r2SCAN gives an O atom (bonded to 4 In at 2.11 to 2.32 Å) in non-crystalline In-Ga oxide of metal composition In:Ga = 3:1 (undefected host, quenched structure no. 1) (remark: such values missed their lab check; a learned potential made the glass) a ¹⁷O quadrupolar coupling constant C_Q of -3.59 MHz and an asymmetry ηQ of the quadrupole coupling tensor of 0.18.
r2SCAN predicts that an O atom (bonded to 2 In, 1 Ga and 1 Zn; 2.92 Å from the defect) at an O vacancy holding one H (charge +1; as H on metal; the missing O was bonded to 3 In and 1 Ga; nearest metals Ga at 1.9 Å, In at 2.2 Å, In at 2.4 Å, In at 2.6 Å and Ga at 3.6 Å) in InGaZnO4 (amorphous) (remark: such values missed their lab check; a learned potential made the glass; the sign means little, as η is near 1) has a ¹⁷O quadrupolar coupling constant C_Q of -1.12 MHz and an asymmetry ηQ of the quadrupole coupling tensor of 0.99.
LAK on r²SCAN geometries gives an O atom (bonded to 1 In and 2 Ga; 2.21 Å from the defect) at interstitial H (charge -1; as a hydroxyl; nearest metals In at 2.6 Å, In at 2.6 Å, Ga at 2.7 Å, Zn at 2.8 Å and In at 3.1 Å) in amorphous multicomponent oxide with In, Ga and Zn cations in a mole ratio of 3:1:2 (remark: such values missed their lab check; a learned potential made the glass; it may ionize in a larger cell; metals trap two of the electrons, and in HSE06 such forms are almost never as stable as charge +1) a ¹⁷O quadrupolar coupling constant C_Q of 5.53 MHz.
LAK on r²SCAN geometries gives an O atom (bonded to 3 In and 1 Zn; 3.83 Å from the defect) at interstitial H (charge +1; as a hydroxyl; nearest metals Zn at 2.3 Å, Zn at 2.6 Å, In at 2.6 Å, In at 2.6 Å and Ga at 2.8 Å) in amorphous multicomponent oxide with In, Ga and Zn cations in a mole ratio of 5:1:3 (remark: such values missed their lab check; a learned potential made the glass) a ¹⁷O quadrupolar coupling constant C_Q of -2.13 MHz.
r2SCAN predicts that an O atom (bonded to 1 In, 1 Ga and 1 Zn at 1.82 to 2.11 Å) in amorphous In-Ga-Zn oxide (In:Ga:Zn = 2:1:1) (defect-free, quenched sample 1) (remark: such values missed their lab check; a learned potential made the glass) has a ¹⁷O quadrupolar coupling constant C_Q of 2.20 MHz and an asymmetry ηQ of the quadrupole coupling tensor of 0.65.
HSE06 on r²SCAN geometries gives an O atom (bonded to 1 In, 1 Ga and 1 Zn; 2.85 Å from the defect) at an O vacancy holding one H (charge +1; as H on metal; the missing O was bonded to 1 In, 1 Ga and 1 Zn; nearest metals Ga at 1.6 Å, In at 2.1 Å, Zn at 2.4 Å, Zn at 3.2 Å and Zn at 3.3 Å) in amorphous multicomponent oxide with In, Ga and Zn cations in a mole ratio of 1:1:2 (remark: such values missed their lab check; a learned potential made the glass) a ¹⁷O quadrupolar coupling constant C_Q of 6.09 MHz.
r2SCAN predicts that an O atom (bonded to 2 Ga and 1 Zn at 1.86 to 2.01 Å) (the lower in coupling of 2 such) in amorphous multicomponent oxide with In, Ga and Zn cations in a mole ratio of 2:2:1 (undefected host, quenched structure no. 1) (remark: such values missed their lab check; a learned potential made the glass) has a ¹⁷O quadrupolar coupling constant C_Q of 5.32 MHz and an asymmetry ηQ of the quadrupole coupling tensor of 0.46.
r2SCAN predicts that an O atom (bonded to 1 In and 2 Ga; 3.96 Å from the defect) at an O vacancy holding one H (charge -1; as H on metal; the missing O was bonded to 2 In and 1 Ga; nearest metals Ga at 1.5 Å, In at 2.0 Å, In at 2.4 Å, Ga at 3.0 Å and Ga at 3.4 Å) in non-crystalline In-Ga oxide of metal composition In:Ga = 1:2 (remark: such values missed their lab check; a learned potential made the glass; metals trap two of the electrons, and in HSE06 such forms are almost never as stable as charge +1) has a ¹⁷O quadrupolar coupling constant C_Q of -5.34 MHz and an asymmetry ηQ of the quadrupole coupling tensor of 0.87.